Simulation summary

According to HSE, Li on Ga's site next to interstitial H in β-Ga2O3 [C2/m] (charge 0, spin 1/2, on the Ga site with 4 O at a mean 1.84 Å, about C1 symmetry, nucleus: Ga with 6 O at 1.92 to 2.08 Å, 2.0 Å from the atom with the most spin) (remark: the isotropic part lacks core polarization) has a smallest-magnitude principal value of the ⁶⁹Ga hyperfine tensor of -56.1 MHz, an intermediate-magnitude principal value of the ⁶⁹Ga hyperfine tensor of -56.8 MHz and a gallium-69 hyperfine parameter along the principal axis of strongest coupling of -57.6 MHz.
According to HSE, Al on Ga's site next to Ca on Ga's site in wurtzite GaN [P63mc] (charge +1, spin 1, about C1 symmetry, nucleus: Ga with 4 N at 1.92 to 1.96 Å, 1.96 Å from the atom with the most spin, mean of 2 alike) (remark: the isotropic part lacks core polarization) has a smallest-magnitude principal value of the ⁶⁹Ga hyperfine tensor of -48.8 MHz, an intermediate-magnitude principal value of the ⁶⁹Ga hyperfine tensor of -51.2 MHz and a gallium-69 hyperfine parameter along the principal axis of strongest coupling of -52.3 MHz.
At the HSE level, a gallium–zinc defect pair (Ga(Al)–Zn(Al)) in AlN (charge +1, spin 1, about Cs symmetry, nucleus: Ga with 4 N at 1.92 to 1.98 Å, part of the defect, 4.93 Å from the atom with the most spin) (remark: the isotropic part lacks core polarization) shows a smallest-magnitude principal value of the ⁶⁹Ga hyperfine tensor of -39.8 MHz, an intermediate-magnitude principal value of the ⁶⁹Ga hyperfine tensor of -43.3 MHz and a gallium-69 hyperfine parameter along the principal axis of strongest coupling of -44.2 MHz.
At the HSE level, Ge on P's site in zinc-blende GaP [F-43m] (charge 0, spin 1/2, about C1 symmetry, nucleus: Ga with 3 P at 2.34 to 2.36 Å and 1 Ge at 2.52 Å, 2.52 Å from the atom with the most spin) (remark: sensitive to the k-mesh; the isotropic part lacks core polarization) shows a smallest-magnitude principal value of the ⁶⁹Ga hyperfine tensor of 10.8 MHz, an intermediate-magnitude principal value of the ⁶⁹Ga hyperfine tensor of 12.2 MHz and a gallium-69 hyperfine parameter along the principal axis of strongest coupling of 158 MHz.